| Formula | Symmetry | Method | Result |
|---|---|---|---|
| Mn3O16P4Sb | Cm, monoclinic | DFT-HSE06 | max abs(m) in Mn atomic spheres 4.03 μB |
| Ba5Mg | Cmmm, orthorhombic | DFT-r2SCAN | principal component of the electric field gradient at the magnesium site 1.02 ×10²¹ V/m²; magnesium electric field gradient (EFG) asymmetry parameter 0.09; magnitude of e²qQ/h at the Mg site 4.92 MHz; highest NQR transition frequency for Mg 1.47 MHz |